Calculated properties

[r2SCAN+rVV10 on r2SCAN geometries] aluminum interstitial in amorphous GeSe, in charge state +2, mean value across supercells (remark: not checked against measurements; a learned potential made the glass; charge or spin leaves the guest in some cells; a lower path may be missing): barrier to migrate 10 Å from its lowest site = 1.78 eV
[harmonic transition-state theory on RPBE//rev-vdW-DF2] reaction Ru(C2H5)Cp(CO)2* → Ru(cyclo[CCHCHCHCH])(C2H5)(CO)2* + H* on Ru(10-15) precovered with 11.8 H per nm², cell cross-section 1.69 nm^2 (remark: only an estimate, as no saddle converged; may be too fast, as any rise to the separated fragments isn't counted; the reactant is unbound in this method, so this means little): log10 of the forward rate constant in s⁻¹ (200 °C) = 5.9, log10 of the forward rate constant in s⁻¹ (300 °C) = 7.0, log10 of the forward rate constant in s⁻¹ (400 °C) = 7.8
[rev-vdW-DF2//r2SCAN+rVV10] uncovered Cu(110) surface, reaction SiH2Cl2 → SiH2Cl* + Cl* (dissociative adsorption), periodic surface cell, 1.08 nm² (remark: r2SCAN+rVV10 missed its lab check on barriers; a lower path may exist; other bonds change too): reverse barrier = 0.98 eV
[r2SCAN+rVV10] BCl3 adsorbed on a bare ZrN(100) slab, non-dissociative adsorption, θ = 0.73 nm⁻²: deformation energy of the surface = 0.56 eV, deformation energy of the adsorbate = 3.17 eV, interaction energy of the deformed adsorbate and surface = -6.81 eV, nonlocal dispersion term of the adsorption energy = -0.44 eV, zero-point energy change on adsorption = 0.01 eV, highest harmonic wavenumber of the adsorbate = 1027 cm-1
[r2SCAN on r2SCAN+rVV10 geometries] 2H-MoSe2 (P63/mmc) with Fe on 4.17% of the Mo sites (6.7×10²⁰ cm⁻³), bulk layered crystal, periodic array of neutral dopants, at the undoped r2SCAN+rVV10 lattice, site symmetry mm2, no spin-orbit coupling (remark: not checked against measurements; another form is close in energy, and other methods may prefer it; one dopant per cell can't show mixed charge states): number of free carriers per dopant in the host's bands = 0.00
[PBE0-D3(BJ)//ωB97X-D3(BJ)] gas-phase reaction RuCp2 + Si(NH2)(OSiH3)3 → Ru(NH2)Cp + Si(OSiH3)3(cyclo[CHCHCHCHCH]), second reactant: a molecular model of an amino group on oxide; surface modeled: silicon oxynitride (remark: not checked against measurements; another of the model's groups binds in the highest saddle, which may lie too low): transition-state enthalpy at 298 K (relative to the separated reactants, singlet path, step 2 of 2) = 241.9 kJ/mol
[HSE06 hybrid DFT] antiferrodistortive SrTiO3, Cd-for-Ti substitution (Cd_Ti), -1 charge state, S = 1/2, symmetry close to C1 (remark: this charge is never the stable one; some of the distortion may be the host's own): net spin on all the Cd atoms = 0.03 electrons, net spin on all the O atoms = 1.03 electrons, net spin on all the Sr atoms = -0.01 electrons, net spin on all the Ti atoms = -0.04 electrons
[r2SCAN meta-GGA] monoclinic ZrO2, complex of a Mg-for-Zr substitution and a Hf-for-Zr substitution (Mg_Zr–Hf_Zr), charge 0, atom: O with 1 O at 1.49 Å, 1 Mg at 2.06 Å and 1 Zr at 2.22 Å, 2.1 Å from the defect: Bader charge of O (ground state) = -0.75 e, change in the Bader charge of O (from the perfect crystal) = 0.55 e
[PBEsol on HSE06 geometries] 2H-AlN, complex of a Zr-for-Al substitution and a Ga-for-Al substitution (Zr_Al–Ga_Al), charge 0, spin 1/2, about Cs symmetry, nucleus: N with 2 Al at 1.86 Å, 1 Ga at 1.92 Å and 1 Zr at 2.20 Å, 2.2 Å from the atom with the most spin: isotropic ¹⁴N hyperfine coupling a = -2.15 MHz, axial ¹⁴N hyperfine coupling b (A∥ = a + 2b) = 0.97 MHz, quadrupole coupling eQVzz/h of ¹⁴N = 1.00 MHz, net spin on the atom (in its Voronoi cell) = 0.046 electrons
[r2SCAN meta-GGA] zinc-blende GaAs, complex of a B-for-Ga substitution and antisite As on the Ga sublattice (B_Ga–As_Ga), lowest-energy configuration for each charge state: relaxation volume (charge +1, Fermi level at the valence band top) = -12.8 Å³, relaxation volume (charge +1, Fermi level at the conduction band bottom) = 5.0 Å³, slope of the formation energy with tensile biaxial strain in the (001) plane (charge +1, Fermi level at the valence band top, minimum over orientations) = 47 meV/%, slope of the formation energy with tensile biaxial strain in the (001) plane (charge +1, Fermi level at the valence band top, maximum over orientations) = 76 meV/%, slope of the formation energy with tensile strain under uniaxial stress along [110] (charge +1, Fermi level at the valence band top, minimum over orientations) = -8 meV/%, slope of the formation energy with tensile strain under uniaxial stress along [110] (charge +1, Fermi level at the valence band top, maximum over orientations) = 53 meV/%
[transition-state theory on RPBE//r2SCAN+rVV10] (101)-oriented alpha-cristobalite SiO2 with a silanol number of 4.9 OH/nm2 (all single silanols), reaction O-AlMeCl* + H2O2 → O-AlCl(OMe)* + H2O (oxidant's insertion; following O-H* + AlMe2Cl → O-AlMeCl* + CH4; the grafted Al is bonded to one O and one OH of the surface), slab area 1.63 nm² per cell (remark: not checked against measurements; a higher saddle may lie on the way): log10 of the rate constant of crossing the barrier in s⁻¹ (from the adsorbed state, 300 °C) = 2.8, log10 of the rate constant of crossing the barrier in s⁻¹ (from the adsorbed state, 400 °C) = 4.4
[PBE0-D3(BJ) on r2SCAN+rVV10 geometries] non-crystalline InGaZnO4, reaction Ga-O + HBr → Ga-Br + H-O of one molecule with one Ga-O bond, mean value for 3 representative bonds (remark: the same calculation in r2SCAN+rVV10 missed its lab check on reaction energies; a learned potential made the glass; the search is unsure in glasses with a metal; at some sites the attacked bond doesn't fully break; at some sites it includes a lasting rearrangement of the glass): reaction energy (from the free gas and the empty glass, negative if favourable) = 1.31 eV